{"compound": "gas-phase formation of MoO2F2 and HBr from MoO2BrF and HF by protonolysis", "method": "transition-state theory with Eckart tunneling on PW6B95-D3(BJ)//ωB97X-D3(BJ)", "remark": "the same calculation in ωB97M-V missed its lab check on rates", "decadic logarithm of the reaction rate constant in cm³ per molecule per second at 100 °C in the high-pressure limit": -20.1, "decadic logarithm of the reaction rate constant in cm³ per molecule per second at 200 °C in the high-pressure limit": -18.6, "decadic logarithm of the reaction rate constant in cm³ per molecule per second at 300 °C in the high-pressure limit": -17.6, "decadic logarithm of the reaction rate constant in cm³ per molecule per second at 400 °C in the high-pressure limit": -16.9}
{"compound": "one F atom replacing one O atom in amorphous In-Ga-Zn oxide (In:Ga:Zn atomic ratio 2:1:3)", "system": "O site with Ga–O = 1.78 Å and Zn–O = 1.88, 1.97 Å before defect formation", "method": "HSE06 (relaxed in HSE06)", "remark": "a learned potential made the glass; not checked against measurements; one site in one model", "Fermi level, counted upwards from the conduction band minimum, at which the ion takes two electrons and parts into a neutral O vacancy and a distant ion (charge +1) [eV]": 0.60}
{"compound": "Cu (fcc) sigma-9 (114)[1-10] symmetric tilt boundary containing H", "system": "optimal segregation site, A = 1.08 nm² per solute atom", "method": "r²SCAN", "shortest H-Cu distance from the solute [Å]": 1.84, "net Bader charge of the H solute [e]": -0.29, "site volume of the H solute from Voronoi tessellation [Å3]": 6.5}
{"compound": "H2 adsorbed on Al-terminated RuAl(100) precovered with 5.6 I per nm²", "system": "1.07 nm² cell", "method": "r2SCAN+rVV10//rev-vdW-DF2", "remark": "the same calculation in rev-vdW-DF2 missed its lab check on clean surfaces; a stray imaginary mode, so a lower structure may lie near", "E_ad (negative = bound) [eV]": -0.06, "change in adsorbate binding energy from the clean surface (positive = weakened, negative = strengthened) [eV]": -0.01}